Calculations on Na2AgMnCl5 [Cmc21] with HSE06 yield a calculated band gap of 4.29 eV. Calculations on Fr2Ga2Sb2O7 [P-3m1] with HSE06 yield a calculated band gap of 4.71 eV. With HSE06, we obtain for MgMnF6 [P-31c] a calculated band gap of 5.36 eV. Calculations on Cu6TiGeSe8 [F-43m] with HSE06 yield a calculated band gap of 0.00 eV. Calculations on ordered LaTe0.75S0.25 [Cmmm] with HSE06 yield a calculated band gap of 0.00 eV. With HSE06, we obtain for Zn(HSeO3)2·4H2O [C2/c] a calculated band gap of 6.42 eV. Calculations on Eu2GeMoO8 [I-4] with HSE06 yield a calculated band gap of 3.06 eV. Calculations on Ba3BiSc2O9 [P-3m1] with HSE06 yield a calculated band gap of 0.00 eV. Calculations on Rb4NaTl3Br8 [R-3m] with r2SCAN+rVV10 yield a calculated band gap of 3.73 eV. Calculations on Rb3PuF6 [C2] with HSE06 yield a calculated band gap of 3.36 eV. Calculations on Sr2CaPd6PtB2 [R-3m] with r²SCAN yield a calculated band gap of 0.00 eV. With HSE06, we obtain for La3AmZr4O14 [R-3m] a calculated band gap of 3.48 eV. With r²SCAN, we obtain for YPt3Cu2 [P6/mmm] a calculated band gap of 0.00 eV. With HSE06, we obtain for La2SnSe [I41/amd] a calculated band gap of 0.00 eV. With HSE06, we obtain for Co2NiSi [Fm-3m] a calculated band gap of 0.00 eV. With HSE06, we obtain for Na2HBO2 [Cmcm] a calculated band gap of 6.18 eV. Calculations on Li2ZrI6 [R-3] with r2SCAN+rVV10 yield a calculated band gap of 2.00 eV. Calculations on PaOAt2 [R3m] with HSE06 yield a calculated band gap of 1.34 eV. Calculations on YRh4GaSn2 [R-3m] with r²SCAN yield a calculated band gap of 0.00 eV. Calculations on MnSc3N4 [Cmmm] with HSE06 yield a calculated band gap of 0.60 eV. With HSE06, we obtain for CaMoF5 [P21/c] a calculated band gap of 4.04 eV. Calculations on Ba2RhPtGa6 [R-3m] with r²SCAN yield a calculated band gap of 0.00 eV. With r²SCAN, we obtain for SrAu2Al3 [C2/m] a calculated band gap of 0.00 eV. With HSE06, we obtain for Mg2FeI6 [C2/m] a calculated band gap of 3.30 eV.